When a freestanding sheet of chromium sulfur bromide (Pmmn, orthorhombic) (2 monolayers) is calculated with DFT (LDA), the largest on-site spin moment is 2.711 μB. When Ni3In2Bi2 (C2/m, monoclinic) is calculated with DFT-PBEsol, the volume is 18.8 Å³/atom. In experiments on TiO2 (phase not stated), the ionisation energy is 7.3 eV. We ran DFT (r2SCAN) on the (100) face of titania-II (film 4.5 angstroms in thickness) and found that its E_vac − E_VBM is 8.22 eV. We ran PET-OMat-S (machine-learned potential) on PbSn4Se5 (I4/mmm, tetragonal) and found that its lowest zone-center optical phonon frequency (negative if imaginary) is -41.66 cm⁻¹. When oxygen at the nitrogen position (site 6 of 8) in ordered Ge1.5Si1.5N4 (Pm, monoclinic) (substitution level 1/16) is calculated with DFT-PBE, the calculated widest band gap in the vicinity of the Fermi level is 2.075 eV and the calculated energy gap between occupied and unoccupied states is 0.000 eV. We ran vdW-DF-cx on Na4BrF3 (Pm-3m, cubic) and found that its K0 is 29 GPa. We ran DFT (r2SCAN) on a neutral missing aluminum atom in In2AlN3 (Cmc2_1, orthorhombic) (supercell size: 24 atoms, reference: pure elements) (remark: doubtful: it includes the strain energy of another functional's geometry) and found that its energy of formation is 8.88 eV. When Ni2SeTe (R3m) is calculated with PBE+D3(BJ), the D(E) averaged from about 0.2 eV below to about 0.2 eV above EF is 0.703 states/eV per atom and the average vF is 4.611 10⁵ m/s. When the (11-20) face of δ-tungsten mononitride (P-6m2, hexagonal) (film 14.3 angstroms in thickness) is calculated with PBE+rVV10L, the D(E) averaged from about 0.2 eV below to about 0.2 eV above EF is 0.524 states/eV per atom. We ran DFT (r2SCAN) on lead at the bismuth position (next to 6 Se) in laitakarite (Bi4Se3) (6.25% Pb doping) and found that its calculated energy gap between occupied and unoccupied states is 0.000 eV. When ordered W0.5Mo0.5N (Imm2, orthorhombic) is calculated with rev-vdW-DF2, the D(E) averaged from about 0.2 eV below to about 0.2 eV above EF is 0.521 states/eV per atom. When oxygen at the nitrogen position (site 2 of 6) in ordered In0.5Ga0.5N (P3m1, trigonal) (substitution level 1/18) is calculated with DFT-PBE, the substitution energy is -2.39 eV. We ran PET-OMat-S (machine-learned potential) on a neutral H interstitial in Ge2SSe (R3m) (28-atom cell, from the pure elements) and found that its energy of formation is 0.95 eV. We ran MACE-MPA-0 (machine-learned potential) on HfTi2Nb3C5N (Cm, monoclinic) and found that its volume is 11.1 Å³/atom. We ran DFT (LDA) on the (010) face of orthorhombic cadmium orthostannate (film 14.9 angstroms in thickness) and found that its E_vac − E_VBM is 6.18 eV. We ran DFT-PBE on the (110) face of CsCl-type MgAu (film 16.1 angstroms in thickness) (remark: doubtful: it includes the strain energy of another functional's geometry) and found that its surface energy γ is 0.77 J m-2. We ran DFT-PBE on ordered Cd0.2Zn0.8S0.8Se0.2 (R3m, rhombohedral) and found that its K0 is 62 GPa. When the (11-20) face of ordered Mg0.5Zn0.5Se (R3m, rhombohedral) (film 6.1 angstroms in thickness) is calculated with PBE+D3(BJ), the calculated minimum direct band gap is 2.344 eV. We ran DFT-PBEsol on CaTaO3 (R-3m, rhombohedral) and found that its D(E) averaged from about 0.4 eV below to about 0.4 eV above EF is 0.231 states/eV per atom. When neutral interstitial bromine in vacancy-ordered double perovskite rubidium hexabromotellurate (Fm-3m, cubic) (cell size N_atoms = 36) is calculated with DFT (r2SCAN), the largest atomic shift in the host crystal is 0.092 Å. When neutral interstitial oxygen in ordered Al0.25In0.75N (P-43m, cubic) (supercell size: 32 atoms, reference: pure elements) is calculated with SevenNet-0+D3(BJ) (machine-learned potential), the energy of formation is 0.39 eV. We ran DFT-PBE on phosphorus at the nitrogen position (site 1 of 2) in Hf4N3 (I4/mmm, tetragonal) (16.7% P doping) and found that its D(E) averaged from about 0.4 eV below to about 0.4 eV above EF is 0.472 states/eV per atom. When TaNbN (P31m) is calculated with DFT (r2SCAN), the volume is 13.4 Å³/atom. We ran DFT (r2SCAN) on a sheet of HfSe3 and found that its electron affinity χ is 4.78 eV. We ran rev-vdW-DF2 on a sheet of NiIBr (R3m) (4 layers) and found that its largest on-site spin moment is 1.264 μB. When the (001) surface of Mg4Sb2O (I4/mmm) (21.6 Å film) is calculated with DFT-PBEsol, the work function is 4.28 eV. We ran PBE0 on the (100) face of Sr2GaSbO6 (I4/m, tetragonal) (film 11.0 angstroms in thickness) and found that its calculated minimum direct band gap is 3.330 eV. In the lab, PbS (Fm-3m) shows an electron affinity of 4.6 eV (300 K). We ran DFT (r2SCAN) on the (110) face of galena (lead sulphide) (film 10.6 angstroms in thickness) and found that its electron affinity χ is 4.20 eV. When Pt2S2SeTe (P3m1) is calculated with DFT-PBE, the D(E) averaged from about 0.2 eV below to about 0.2 eV above EF is 0.237 states/eV per atom. When a neutral missing tin atom in copper zinc tin sulfide (I-42m, tetragonal) (supercell size: 32 atoms, reference: pure elements) is calculated with PW91 (remark: doubtful: it includes the strain energy of another functional's geometry), the energy of formation is 2.96 eV. When Ti substituting for W (next to 10 Si) in W3MoGeSi7 (Amm2) (1 in 6) is calculated with DFT-PBE, the D(E) averaged from about 0.4 eV below to about 0.4 eV above EF is 0.231 states/eV per atom. We ran DFT-PBE on the (110) face of chalcopyrite copper gallium selenide (film 9.8 angstroms in thickness) and found that its E_vac − E_VBM is 5.13 eV.